Calculated properties

Formula & Symmetry & Case & Method & Remark & E_vac − EF [eV] \\
\hline
RhPd₄Ni₄ & I4/mmm & (110) slab, slab thickness = 11.2 Å & HSE12 & doubtful: the cells may be in different spin or electronic states, so their differences needn't come from the stated change & 4.47 \\
L21 TaCo₂Al & - & (110) slab, slab thickness = 8.3 Å & DFT (PBEsol) & - & 4.71 \\
Rh₈Cu & I4/mmm & (110) slab, slab thickness = 5.6 Å & r2SCAN meta-GGA & - & 4.96 \\
Mn₃Ga₂Al₂ & C2/m & (100) slab, slab thickness = 8.1 Å & HSE06 hybrid DFT & - & 4.58 \\
Ti₃Nb₂C₄ & C2/m & (001) slab, slab thickness = 13.1 Å & HSE06 hybrid DFT & - & 3.36 \\
SrCa2Zn2 & Cmmm & (100) surface, 6.6 Å film & rev-vdW-DF2 & - & 2.75 \\
Sc₅PdGa₄ & P4/mmm & (101) slab, slab thickness = 13.0 Å & HSE06 hybrid DFT & - & 3.56 \\
Pt8In & I4/mmm & (100) surface, 12.6 Å film & r2SCAN meta-GGA & - & 5.21 \\